heavily tin-doped ZnO (P63mc, 6.25% of the zinc replaced, 2.6×10²¹ dopant atoms/cm³), non-SOC calculation, ordered array of neutral impurities, host at its undoped r2SCAN lattice constants
functional: HSE06 on r²SCAN geometries
remark: not checked against measurements
mean energy of the Sn p level in the conduction band (above the valence band edge): 5.84 eV
bottom of the Sn p level in the conduction band (above the valence band edge): 5.72 eV
top of the Sn p level in the conduction band (above the valence band edge): 5.89 eV
filling of the Sn p level in the conduction band: 0.0 %
share on Sn of the Sn p level in the conduction band: 38 %